Calculated properties

We ran DFT-r2SCAN on C3N2Ta3Ti2 (space group I4/mmm) and found that its formation energy per atom is -1.15 eV atom⁻¹.

When Bi8Te5S7 (space group R3m) is calculated with DFT-PBE, the formation energy per atom is -0.31 eV atom⁻¹.

We ran DFT-r2SCAN on Y2NiWO7 (space group Imma) and found that its formation energy per atom is -2.80 eV atom⁻¹.

We ran DFT-r2SCAN on K2IrO3 (space group Immm) and found that its formation energy per atom is -1.30 eV atom⁻¹.

We ran DFT-r2SCAN on AsCaFeO5 (space group C2/c) and found that its formation energy per atom is -2.08 eV atom⁻¹.

We ran r2SCAN+D4 on monolithium phosphate (LiH2PO4) (space group P1) and found that its formation energy per atom is -1.95 eV atom⁻¹. As measured, LiH2PO4 (Pna21) has a formation enthalpy of -1586.6 kJ/mol (298 K).

When IrPSe (space group P213) is calculated with DFT-r2SCAN, the formation energy per atom is -0.74 eV atom⁻¹.

We ran DFT-r2SCAN on CaP3Rh4 (space group P4/mmm) and found that its formation energy per atom is -1.00 eV atom⁻¹.

We ran DFT-PBEsol on BIrMg (space group P6222) and found that its formation energy per atom is -0.44 eV atom⁻¹.

When Mg2P3SbSn2 (space group C2) is calculated with r2SCANh, the formation energy per atom is -0.35 eV atom⁻¹.

When AlKTe2 (space group I4/mcm) is calculated with DFT-r2SCAN, the formation energy per atom is -0.96 eV atom⁻¹.

When Al5AuPo8 (space group P-42m) is calculated with r2SCAN+rVV10, the formation energy per atom is -0.21 eV atom⁻¹.

When PrSbTeTh (space group F-43m) (non-spin-polarized) is calculated with r2SCAN+rVV10, the formation energy per atom is -1.23 eV atom⁻¹.

When Ge3RhSm (space group I4mm) is calculated with DFT-r2SCAN, the formation energy per atom is -0.72 eV atom⁻¹.

We ran r2SCAN+U+rVV10 on Cl5FeFr3 (space group Cmcm) and found that its formation energy per atom is -1.88 eV atom⁻¹.

When TiOF (space group I41md) is calculated with DFT-r2SCAN, the formation energy per atom is -3.25 eV atom⁻¹.